Relaxed structures from a DFT study of CH2N adsorbed on Al/Ru-terminated RuAl(110)

They can include metastable forms and reference structures, such as a clean host or a free molecule. Learned potentials proposed many of the starting structures, and made any amorphous part.

A slab (Al32CH2NRu32), relaxed in rev-vdW-DF2 with the first 32 atoms held:
68
Lattice="10.3674 0 0 -3.4558 9.7744 0 0 0 22.5" pbc="T T F"
Ru 0.864 1.222 6
Al 3.456 1.222 6
Ru 6.048 1.222 6
Al 8.639 1.222 6
Al 0 3.665 6
Ru 2.592 3.665 6
Al 5.184 3.665 6
Ru 7.776 3.665 6
Ru -0.864 6.109 6
Al 1.728 6.109 6
Ru 4.32 6.109 6
Al 6.912 6.109 6
Al -1.728 8.553 6
Ru 0.864 8.553 6
Al 3.456 8.553 6
Ru 6.048 8.553 6
Al 0 0 8.116
Ru 2.592 0 8.116
Al 5.184 0 8.116
Ru 7.776 0 8.116
Ru -0.864 2.444 8.116
Al 1.728 2.444 8.116
Ru 4.32 2.444 8.116
Al 6.912 2.444 8.116
Al -1.728 4.887 8.116
Ru 0.864 4.887 8.116
Al 3.456 4.887 8.116
Ru 6.048 4.887 8.116
Ru -2.592 7.331 8.116
Al 0 7.331 8.116
Ru 2.592 7.331 8.116
Al 5.184 7.331 8.116
Ru 0.863 1.228 10.205
Al 3.449 1.232 10.207
Ru 6.045 1.204 10.24
Al 8.642 1.233 10.205
Al 0.002 3.671 10.228
Ru 2.588 3.669 10.199
Al 5.188 3.662 10.2
Ru 7.779 3.667 10.213
Ru -0.863 6.114 10.21
Al 1.721 6.11 10.182
Ru 4.321 6.109 10.212
Al 6.92 6.109 10.205
Al 3.438 8.534 10.216
Al -1.738 8.552 10.204
Ru 0.867 8.56 10.244
Ru 6.028 8.561 10.227
Ru 2.52 0.038 12.29
Al 6.921 2.413 12.326
Ru 9.504 2.422 12.305
Al 1.705 2.498 12.342
Ru 4.298 2.492 12.294
Al 3.497 4.892 12.338
Ru 6.083 4.852 12.296
Ru 0.917 4.96 12.303
Ru -2.573 7.319 12.3
Al 5.255 7.253 12.304
Al -0.022 7.369 12.331
Al 5.035 0.098 12.38
Al -1.683 4.87 12.36
Ru 2.636 7.278 12.381
Ru 4.362 9.685 12.355
Al 6.905 9.762 12.367
N 2.77 8.964 13.517
C 3.732 9.299 14.43
H 4.3 8.495 14.909
H 7.023 0.422 15.038

A slab (Al32CH2NRu32), relaxed in rev-vdW-DF2 with the first 32 atoms held:
68
Lattice="10.3674 0 0 -3.4558 9.7744 0 0 0 22.5" pbc="T T F"
Ru 0.864 1.222 6
Al 3.456 1.222 6
Ru 6.048 1.222 6
Al 8.639 1.222 6
Al 0 3.665 6
Ru 2.592 3.665 6
Al 5.184 3.665 6
Ru 7.776 3.665 6
Ru -0.864 6.109 6
Al 1.728 6.109 6
Ru 4.32 6.109 6
Al 6.912 6.109 6
Al -1.728 8.553 6
Ru 0.864 8.553 6
Al 3.456 8.553 6
Ru 6.048 8.553 6
Al 0 0 8.116
Ru 2.592 0 8.116
Al 5.184 0 8.116
Ru 7.776 0 8.116
Ru -0.864 2.444 8.116
Al 1.728 2.444 8.116
Ru 4.32 2.444 8.116
Al 6.912 2.444 8.116
Al -1.728 4.887 8.116
Ru 0.864 4.887 8.116
Al 3.456 4.887 8.116
Ru 6.048 4.887 8.116
Ru -2.592 7.331 8.116
Al 0 7.331 8.116
Ru 2.592 7.331 8.116
Al 5.184 7.331 8.116
Ru 0.869 1.218 10.249
Ru 6.054 1.211 10.2
Al 8.639 1.249 10.2
Al 3.457 1.257 10.194
Al -0.026 3.657 10.2
Ru 2.566 3.686 10.231
Al 5.169 3.657 10.215
Ru 7.759 3.677 10.228
Ru -0.851 6.106 10.2
Al 1.741 6.142 10.202
Ru 4.33 6.102 10.215
Al 6.915 6.125 10.215
Al -1.76 8.539 10.194
Al 3.429 8.529 10.202
Ru 0.838 8.571 10.228
Ru 6.02 8.57 10.231
Ru 0.922 4.869 12.245
Ru -0.738 9.685 12.238
Ru 4.356 9.726 12.245
Ru 4.318 2.423 12.309
Al 6.89 2.408 12.326
Al -1.702 4.919 12.326
Ru 6.067 4.874 12.303
Ru -2.573 7.339 12.309
Al 0.028 7.259 12.348
Ru 2.614 7.315 12.333
Al 1.805 9.772 12.348
Al 1.765 2.385 12.416
Ru 9.429 2.495 12.364
Al 3.496 4.872 12.363
Al 5.212 7.299 12.363
Al -3.388 9.758 12.415
N 0.495 1.482 13.578
C -0.365 2.088 14.455
H 9.26 1.473 14.975
H -0.036 2.992 14.978
